Task: estimate the transition-state theory on optB88-vdW//r²SCAN+rVV10 result for the reaction RuCpEt(CO)2 → C9H9O2Ru* + H* (by C-H scission; RuCpEt(CO)2 = dicarbonyl(cyclopentadienyl)(ethyl)ruthenium) at a full inhibitor layer of acetylacetone (enol) (bound by Hacac → C5H7O2* + ½ H2; 2.5 per nm²) on pristine Ru(0001) (at a gas pressure of 10 Pa, in a 1.57 nm² simulation cell) (remark: not checked against measurements; the inhibitors move aside, over an unknown barrier; with estimated vibrations).
Answer: activation energy of the reaction from the adsorbed state, from the local Arrhenius slope at 250 °C 1.07 eV, log10 of the first-order rate constant for reaction of the adsorbed species, in s⁻¹, at 250 °C 0.7, log10 of the back-reaction rate constant in s⁻¹ at 250 °C 7.5 and log10 of the fraction of impinging molecules that react at 250 °C -9.3

Q: What does transition-state theory on optB88-vdW//r²SCAN+rVV10 give for the reaction [C4H10O3P]H* + Hf(NEtMe)4 → [C4H10O3P]Hf(NEtMe)3* + HNEtMe (Hf(NEtMe)4 = tetrakis(ethylmethylamido)hafnium) at a full inhibitor layer of butylphosphonic acid (bound by BuPO3H2 + OH* → PC4H10O3* + H2O; 3.3 per nm²) on amorphous HfO2 with 6.7 OH per nm² (1.19 nm² cell, gas at 10 Pa) (remark: not checked against measurements; from a constrained structure, not a true saddle; one patch of a glass that a learned potential made; with estimated vibrations)?
A: The activation energy of the reaction from the adsorbed state, from the local Arrhenius slope at 250 °C is 0.49 eV, the log10 of the first-order rate constant for reaction of the adsorbed species, in s⁻¹, at 250 °C is 4.6, the log10 of the back-reaction rate constant in s⁻¹ at 250 °C is 3.1 and the log10 of the fraction of impinging molecules that react at 250 °C is -6.2.

Q: What does transition-state theory on r²SCAN+rVV10 give for the reaction O-H* + Mo(NtBu)2(NMe2)2 → O-Mo(NtBu)2(NMe2)* + HNMe2 (Mo(NtBu)2(NMe2)2 = bis(tert-butylimido)bis(dimethylamido)molybdenum) at a full inhibitor layer of trimethoxy(propyl)silane (bound by Si(nPr)(OMe)3 + H* → SiC5H13O2* + CH4O; 2.8 per nm²), less one molecule per cell, on OH-terminated amorphous SiO2 (4.1 OH nm⁻²) (at a gas pressure of 10 Pa, in a 1.45 nm² simulation cell) (remark: not checked against measurements; one patch of a glass that a learned potential made; the slab has a lower form; with estimated vibrations)?
A: The activation energy of the reaction from the adsorbed state, from the local Arrhenius slope at 250 °C is 0.79 eV, the log10 of the first-order pre-exponential factor for reaction of the adsorbed species in s⁻¹ at 250 °C is 9.9, the log10 of the first-order rate constant for reaction of the adsorbed species, in s⁻¹, at 250 °C is 2.4, the log10 of the back-reaction rate constant in s⁻¹ at 250 °C is 7.1, the Arrhenius activation energy for product desorption into the gas phase at 250 °C is 1.00 eV and the log₁₀ of the Arrhenius prefactor for desorption of the gaseous reaction product, in s⁻¹, at 250 °C is 19.6.

Task: estimate the transition-state theory on rev-vdW-DF2//r²SCAN+rVV10 result for the reaction Hf(MeCp)2Me(OMe) → C14H19HfO* + H* (by C-H scission; Hf(MeCp)2Me(OMe) = methoxo(methyl)bis(methylcyclopentadienyl)hafnium) at a full inhibitor layer of acetic acid (bound by AcOH → C2H3O2* + ½ H2; 7.4 per nm²), less one molecule per cell, on pristine W(110) (at a gas pressure of 10 Pa, in a 1.48 nm² simulation cell) (remark: not checked against measurements; an unconfirmed saddle; with estimated vibrations).
Answer: activation energy of the reaction from the adsorbed state, from the local Arrhenius slope at 250 °C 2.27 eV, log10 of the first-order rate constant for reaction of the adsorbed species, in s⁻¹, at 250 °C -11.2 and log10 of the fraction of impinging molecules that react at 250 °C -26.7

Q: What does transition-state theory on r²SCAN+rVV10 give for the reaction Ru(tmm)(CO)3 → Ru(tmm)(CO)2* + CO* (Ru(tmm)(CO)3 = tricarbonyl(trimethylenemethane)ruthenium) at a full inhibitor layer of acetylacetone (enol) (bound by Hacac → C5H7O2* + ½ H2; 2.7 per nm²) on bare Cu(111) (1.48 nm² cell, gas at 10 Pa) (remark: not checked against measurements; from a constrained structure, not a true saddle; the inhibitors move aside, over an unknown barrier; the top may be a constrained point on the way into the layer; with estimated vibrations)?
A: The activation energy of the reaction from the adsorbed state, from the local Arrhenius slope at 250 °C is 0.72 eV, the log10 of the first-order pre-exponential factor for reaction of the adsorbed species in s⁻¹ at 250 °C is 12.1, the log10 of the first-order rate constant for reaction of the adsorbed species, in s⁻¹, at 250 °C is 5.1, the log10 of the back-reaction rate constant in s⁻¹ at 250 °C is -0.9 and the log10 of the gross forward rate per site in s⁻¹ at 250 °C, not corrected for the reverse reaction is -5.5.

Q: What does transition-state theory on optB88-vdW//r²SCAN+rVV10 give for the reaction N-H* + HfCl4 → N-HfCl3* + HCl at a full inhibitor layer of 2,2,6,6-tetramethyl-3,5-heptanedione (enol) (bound by Hthd + NH2* → C11H19O2* + NH3; 1.7 per nm²), less one molecule per cell, on amorphous Si3N4, surface groups: 4.3 NH2/nm² + 4.3 NH/nm² (at a gas pressure of 10 Pa, in a 1.16 nm² simulation cell) (remark: not checked against measurements; its edge-sharing tetrahedra may be unusually reactive; one patch of a glass that a learned potential made; the reference layer relaxed to a lower form; the slab has a lower form; with estimated vibrations)?
A: The activation energy of the reaction from the adsorbed state, from the local Arrhenius slope at 250 °C is 1.18 eV, the log10 of the first-order rate constant for reaction of the adsorbed species, in s⁻¹, at 250 °C is 1.7, the log10 of the back-reaction rate constant in s⁻¹ at 250 °C is 10.0, the Arrhenius activation energy for product desorption into the gas phase at 250 °C is 0.43 eV, the common logarithm of k_des in s⁻¹ for the volatile product at 250 °C is 11.6 and the log10 of the fraction of impinging molecules that react at 250 °C is 0.0.

Q: What does transition-state theory on r²SCAN+rVV10 give for the reaction Mo(C6H6)2 → C12H11Mo* + H* (by C-H scission, on the surface's metal atoms) at a full inhibitor layer of aniline (bound by aniline → C6H6N* + ½ H2; 4.5 per nm²), less one molecule per cell, on bare TiN(100) (1.78 nm² cell, gas at 10 Pa) (remark: not checked against measurements; other bonds change too; with estimated vibrations)?
A: The activation energy of the reaction from the adsorbed state, from the local Arrhenius slope at 250 °C is 1.02 eV, the log10 of the first-order pre-exponential factor for reaction of the adsorbed species in s⁻¹ at 250 °C is 12.7 and the log10 of the first-order rate constant for reaction of the adsorbed species, in s⁻¹, at 250 °C is 2.9.

Q: What does transition-state theory on optB88-vdW//r²SCAN+rVV10 give for the reaction MoO2Cl2 → MoO2Cl* + Cl* at a full inhibitor layer of aniline (bound by aniline → aniline*; 1.8 per nm²), less one molecule per cell, on pristine Pt(111) (at a gas pressure of 10 Pa, in a 1.67 nm² simulation cell) (remark: not checked against measurements; with estimated vibrations)?
A: The activation energy of the reaction from the adsorbed state, from the local Arrhenius slope at 400 °C is 0.28 eV, the log10 of the first-order rate constant for reaction of the adsorbed species, in s⁻¹, at 400 °C is 11.1, the log10 of the back-reaction rate constant in s⁻¹ at 400 °C is 8.9 and the log10 of the gross forward rate per site in s⁻¹ at 400 °C, not corrected for the reverse reaction is 4.2.